MgSc6C2O6 [Fm-3m, #225] by a learned potential, Reuss's bound at 300 K, on a structure that the potential relaxed and DFT didn't → bulk modulus in the Reuss approximation at room temperature computed with a machine-learned force field 171.1 GPa
Y8O10(O2)F2 [C2/m] by a learned potential, Reuss's bound at 300 K, on a structure that the potential relaxed and DFT didn't → bulk modulus in the Reuss approximation at room temperature computed with a machine-learned force field 143.3 GPa
Li3Zr2Ir4Te12 [P2/m] by a learned potential, Reuss's bound at 300 K, on a structure that the potential relaxed and DFT didn't → bulk modulus in the Reuss approximation at room temperature computed with a machine-learned force field 36.6 GPa
La3AsS2 [I4/mmm] by a learned potential, Reuss's bound at 300 K, on a structure that the potential relaxed and DFT didn't → bulk modulus in the Reuss approximation at room temperature computed with a machine-learned force field 82.5 GPa